## Ag4 Al1 Mg5 (No. 123)
r²SCAN results
density of states within about 0.2 eV of the Fermi level: 0.280 states/eV per atom

## Au1 Sb2 Si4 (No. 12)
HSE03+SOC results
density of states within about 0.2 eV of the Fermi level: 0.257 states/eV per atom